Compound, Case, Functional, Remark, "Theoretical intrinsic coercivity from the steepest slope of the polarization-reversal path, forward [MV/cm]", "Ideal coercive field from the steepest point of the switching energy profile, backward [MV/cm]"
Mg-substituted wurtzite ZnO (50% cation-site substitution), "(0001) layer under equibiaxial strain of -3%, one Zn₂₄Mg₂₄O₄₈ special quasi-random cell, domain-wall-free polarity inversion through the h-BN-like layered structure", DFT (PBEsol), the same calculation in r2SCAN+rVV10 missed its lab check; real films switch at far lower fields, 43.5, 43.5